Within MACE-MPA-0 (machine-learned potential), the (010) CoFeSi surface (Pnma, #62) (3.7 Å film) is found to have a γ_surf of 2.2 J m-2. Within PBEsol, Cl substituting for O (5-fold site) in La2Cu2O5 (Cm) (1 in 20) is found to have an a of 7.719 Å, a lattice constant b of 15.93 Å, a unit cell dimension c of 5.369 Å, an average distance from the dopant site to its nearest neighbor of 2.297 Å and a volume change per atom of 2.982 %. Within HSE06, O substituting for P (O(P)) (next to 4 In) in Ga5In2P3Sb4 (Cm, #8) (1 in 9) (remark: doubtful: it includes the strain energy of another functional's geometry) is found to have a substitutional energy of -0.3 eV. Within PET-OMAD-S (machine-learned potential), a neutral S vacancy (4-fold site) in In5S8 (I-4m2) (26-atom cell, S-rich) is found to have a formation energy of -0.9 eV.